DFT results

When FrK2Au3Bi2 [R-3m] is calculated with GGA-PBEsol, the E_f is -0.33 eV atom⁻¹. We ran MACE-MPA-0 (machine-learned potential) on GdY3Cu2O8 [Amm2] and found that its E_f is -2.80 eV atom⁻¹. When Al4ZrTi2O12 [R-3] is calculated with MS1 (remark: doubtful: it includes the strain energy of another functional's geometry), the E_f is -3.22 eV atom⁻¹. We ran PET-OMAD-S (machine-learned potential) on CaPdCuGa [R3m] and found that its E_f is -0.48 eV atom⁻¹. When Hf4BiAsP2 [P-6m2] is calculated with HSE (remark: doubtful: it includes the strain energy of another functional's geometry), the E_f is -1.15 eV atom⁻¹. In the lab, Sb2Se3 (Pnma) shows a formation enthalpy of -0.2645 eV/atom (orthorhombic, 298 K). When orthorhombic Sb2Se3 is calculated with r2SCAN+D3(BJ), the E_f is -0.29 eV atom⁻¹. When Ta4VMn5 [P4/mmm] is calculated with PET-OMat-S (machine-learned potential), the E_f is -0.27 eV atom⁻¹. When MnAl2Ga [P4_2/mnm] is calculated with LDA (remark: doubtful: it includes the strain energy of another functional's geometry), the E_f is -0.22 eV atom⁻¹. When LaPt2ZnSi [P4/nmm] is calculated with LDA (remark: doubtful: it includes the strain energy of another functional's geometry), the E_f is -0.97 eV atom⁻¹. We ran r2SCAN+D3(BJ) on a two-dimensional crystal of ScSb3Se4Te2 [Cm] (1 layer) and found that its E_f is -0.58 eV atom⁻¹. We ran SevenNet-0 (machine-learned potential) on La5NO2S4 [C2/m] and found that its E_f is -2.54 eV atom⁻¹. We ran r²SCAN on Sc8SnGe3N2 [Amm2] and found that its E_f is -1.21 eV atom⁻¹. We ran HSE on La3MnGaS7 [P6_3] (remark: not the ground state) and found that its E_f is -1.93 eV atom⁻¹. We ran HSE on HfZr3Mn4Rh4Ge4 [P-43m] and found that its E_f is -0.33 eV atom⁻¹. We ran MACE-MPA-0 (machine-learned potential) on TiRu4Si2Ge [Pmmm] and found that its E_f is -0.63 eV atom⁻¹. We ran r²SCAN on MnIr4 [I4/m] (remark: not the ground state) and found that its E_f is -0.17 eV atom⁻¹. When Ru5Ni3 [P-6m2] is calculated with r2SCAN+rVV10 (remark: doubtful: it includes the strain energy of another functional's geometry), the E_f is 0.14 eV atom⁻¹. We ran GGA-PBEsol on CdHg2Se2Te [Cmc2_1] and found that its E_f is -0.28 eV atom⁻¹. When a sheet of WMoS2Se2 [Pmc21] (1 layer) is calculated with HSE06+D3(BJ) (remark: doubtful: it includes the strain energy of another functional's geometry), the E_f is -0.71 eV atom⁻¹. We ran rVV10 on a two-dimensional crystal of Hf4NbS10 [C2/m] (1 layer) and found that its E_f is -1.47 eV atom⁻¹. We ran r²SCAN on Cs2PbBrI3 [Immm] and found that its E_f is -1.56 eV atom⁻¹. We ran GGA-PBEsol on TaNb2Mo7W [Cm] and found that its E_f is -0.09 eV atom⁻¹. We ran r²SCAN on CaCuBi [Pnma] (remark: doubtful: it relaxed to a cell whose proportions differ from the given one's by over 8%) and found that its E_f is -0.57 eV atom⁻¹. We ran SevenNet-l3i5 (machine-learned potential) on GdLuNi4Al10 [C2/m] and found that its E_f is -0.60 eV atom⁻¹. When ordered Sn0.25Si0.75 [P1] is calculated with r²SCAN, the E_f is 0.28 eV atom⁻¹. We ran r²SCAN on Mg6Pd8SbAs [P2/m] and found that its E_f is -0.66 eV atom⁻¹. We ran SG4 on V5Ir [Cmmm] (remark: doubtful: it includes the strain energy of another functional's geometry) and found that its E_f is -0.32 eV atom⁻¹. We ran HSE on La6AlTe2 [P-62m] (remark: doubtful: it includes the strain energy of another functional's geometry) and found that its E_f is -0.89 eV atom⁻¹. We ran r²SCAN on ordered GaP0.2As0.8 [I-4m2] and found that its E_f is -0.47 eV atom⁻¹. When Ba4As2S [Fd-3m] is calculated with GGA-PBEsol, the E_f is -1.29 eV atom⁻¹. When In3Ga3S2Te4 [Cm] is calculated with revTPSS (remark: doubtful: it includes the strain energy of another functional's geometry), the E_f is -0.34 eV atom⁻¹. When MnCoFePt5Pd2Ni2 [Pm] is calculated with HSE (remark: doubtful: it includes the strain energy of another functional's geometry), the E_f is -0.32 eV atom⁻¹.